## TaNb2Pd6Al3 (Cmmm)
SCAN results
remark: doubtful: it includes the strain energy of another functional's geometry
energy of mixing from NbPd2Al and TaPd2Al in the P4/mmm structure: -0.949 meV/atom